Q: What does HSE06 on r2SCAN geometries give for an O atom (bonded to 4 In; 3.82 Å from the defect) at an O vacancy holding one H (charge -1; as H on metal; the missing O was bonded to 2 In and 1 Ga; nearest metals Ga at 1.5 Å, In at 2.0 Å, In at 2.6 Å, In at 3.2 Å and Ga at 3.2 Å) in a-InGaO (In:Ga = 2:1) (remark: such values missed their lab check; a learned potential made the glass; it may ionize in a larger cell; metals trap two of the electrons, and in HSE06 such forms are almost never as stable as charge +1)?
A: The ¹⁷O NMR quadrupolar coupling parameter C_Q is -2.94 MHz.

Task: estimate the LAK on r2SCAN geometries result for an O atom (bonded to 3 Ga; 3.85 Å from the defect) at interstitial H (charge +1; as a hydroxyl; nearest metals Ga at 2.5 Å, In at 2.6 Å, Ga at 2.6 Å, Ga at 2.7 Å and In at 2.8 Å) in amorphous In-Ga oxide (In:Ga = 1:5) (remark: such values missed their lab check; a learned potential made the glass).
Answer: ¹⁷O NMR quadrupolar coupling parameter C_Q 5.48 MHz